| Crystal | Space group | Case | Theory | Remark | Result |
|---|---|---|---|---|---|
| amorphous InGaZnO4 surface with OH at an areal density of 6.9 nm⁻² | - | surface Ga atom (bonded to 4 O, and to N of the adsorbate; 0.7 Å below the adsorbate-free surface's top heavy atom) beside reacted ZrCp(NMe2)3 (turned into C11H24N3Zr (with H from the slab, on Ga and O)), adsorbed at a surface density of 0.86 × 10¹⁴ per cm² | PBEsol ΔSCF on r2SCAN+rVV10 geometries | its lab check passed, but had no case like this; one small patch, and a learned potential made the glass; the surface is metastable, as it has a lower form; other products may be lower | binding energy offset of the gallium 2p3/2 photoemission peak from the substrate's own peak 0.42 eV |
| amorphous SiO2 with 4.1 OH per nm² | - | reaction O-H* + O-AlCl2* → (O)2AlCl* + HCl (later ligand exchange; following O-H* + AlCl3 → O-AlCl2* + HCl; the grafted Al is bonded to one O and one OH of the surface), 1.45 nm² cell | r2SCAN+rVV10 | this method missed its lab check on barriers; one patch of a glass that a learned potential made | barrier height 1.35 eV |
| aminated (001) facet of monoclinic HfO2 with bridge sites occupied by NH2 at 3.8 groups/nm² and OH at 3.8 groups/nm² | - | reaction O-H* + SiMe3(NMe2) → O-SiMe3* + HNMe2 (SiMe3(NMe2) = (dimethylamino)trimethylsilane), in-plane cell area 1.06 nm², pressure of the gas 10 Pa | transition-state theory on HSE06-D3(BJ)//r2SCAN+rVV10 | r2SCAN+rVV10 missed its lab check on sticking probabilities; a lower path may exist; the slab has a lower form; with estimated vibrations | common logarithm of the net per-site reaction rate in s⁻¹ at 150 °C, competition from other reactions ignored -19.5; common logarithm of the net per-site reaction rate in s⁻¹ at 250 °C, competition from other reactions ignored -16.3; common logarithm of the net per-site reaction rate in s⁻¹ at 350 °C, competition from other reactions ignored -14.1; common logarithm of the net per-site reaction rate in s⁻¹ at 450 °C, competition from other reactions ignored -12.4 |
| beta-trisilicon tetranitride | P6_3/m | oxygen-oxygen pair (O(i)–O(i)), charge -2, on the N site with 3 Si at 1.73 to 1.74 Å, atom: O with 3 Si at 1.67 to 2.00 Å, part of the defect | PBEsol ΔSCF on r2SCAN geometries | such values missed their lab check | O 1s XPS chemical shift vs. O on the N site (q = +1) -4.22 eV |